Simulation summary

Calculations on an excess argon atom in a-Ta4N5 (mean over cells, without zero-point energy) with PBEsol on rescaled r2SCAN geometries (remark: not checked against measurements; a cell of the glass isn't fully settled; the settled glass's own saddles weren't calculated, which makes the barrier unsure; leaves out a cell with no converged saddle; for H in metallic glasses such barriers are mostly above the measured ones; a learned potential made the glass) yield an activation energy of permeation (per atom, from Ar gas) of 7.56 eV.
Calculations on an extra He atom in amorphous Ta4N5 (mean over cells, without zero-point energy) with RPBE on rescaled r2SCAN geometries (remark: not checked against measurements; a cell of the glass isn't fully settled; the settled glass's own saddles weren't calculated, which makes the barrier unsure; for H in metallic glasses such barriers are mostly above the measured ones; a learned potential made the glass) yield an activation energy of permeation (per atom, from He gas) of 3.61 eV and an activation energy of diffusion of 2.74 eV.
Calculations on an extra S atom in amorphous W2N (mean over cells, without zero-point energy) with RPBE on rescaled r2SCAN geometries (remark: not checked against measurements; the glass itself settled at a saddle, which makes this unsure; a cell of the glass isn't fully settled; the settled glass's own saddles weren't calculated, which makes the barrier unsure; an unconverged hop may be higher; leaves out a cell with no converged saddle; for H in metallic glasses such barriers are mostly above the measured ones; a learned potential made the glass) yield an activation energy of permeation (per atom, from triplet S2 gas) of 2.34 eV.
With RPBE on rescaled r2SCAN geometries, we obtain for an excess fluorine atom in a-Ir45Ta55 (mean over cells, without zero-point energy) (remark: not checked against measurements; the search's rougher settings may have chosen the wrong site or path; an unconverged hop may be higher; for H in metallic glasses such barriers are mostly above the measured ones; a learned potential made the glass) an activation energy of permeation (per atom, from F2 gas) of -0.01 eV.